{"compound": "KLuO2", "space_group": "No. 166", "system": "gap: HSE06, wavelength: 589, thickness: 500", "method": "an independent-particle absorption spectrum (r2SCAN, shifted to HSE06's gap)", "calculated offset of the absorption edge above E_g [eV]": 0.04, "refractive index at a wavelength of 589 nm": 1.86, "birefringence Δn at 589 nm": 0.069}
{"compound": "TiS2", "space_group": "No. 164", "system": "gap: HSE06, wavelength: 589, thickness: 500", "method": "an independent-particle absorption spectrum (r2SCAN, shifted to HSE06's gap)", "calculated offset of the absorption edge above E_g [eV]": 0.36, "refractive index at a wavelength of 589 nm": 2.87, "birefringence Δn at 589 nm": 0.741}
{"compound": "Ba2ZnO2Br2", "space_group": "No. 12", "system": "gap: HSE06, wavelength: 589, thickness: 500", "method": "an independent-particle absorption spectrum (r2SCAN+rVV10, shifted to HSE06's gap)", "calculated offset of the absorption edge above E_g [eV]": 0.08, "refractive index at a wavelength of 589 nm": 1.92, "birefringence Δn at 589 nm": 0.028}
{"compound": "Rb2Br3ClF2", "space_group": "No. 107", "system": "gap: HSE06, wavelength: 589, thickness: 500", "method": "an independent-particle absorption spectrum (r2SCAN, shifted to HSE06's gap)", "calculated offset of the absorption edge above E_g [eV]": 1.37, "spread in the absorption edge across light polarizations [eV]": 1.32, "absorption coefficient at 589 nm [per μm]": 0.00, "theoretical maximum solar cell efficiency for a film 500 nm thick [%]": 0.4, "refractive index at a wavelength of 589 nm": 1.82, "birefringence Δn at 589 nm": 0.789}